Computed values

DFT-HSE06 run on antiperovskite OPbSr₃ finished: computed band gap = 0.17 eV
DFT-HSE06 run on F₆MgPb₂ in P3m1, trigonal finished: computed band gap = 6.17 eV
DFT-r2SCAN run on ThCr2Si2-type Co₂RbSe₂ in I4/mmm, tetragonal finished: formation energy = -0.60 eV per atom
DFT-r2SCAN run on B₂CTa in Pmma, orthorhombic finished: density = 9.86 g/cm³, energy above competing phases = 496 meV/atom, cohesive energy = 7.01 eV/atom, states at Fermi level = 0.30 per eV per atom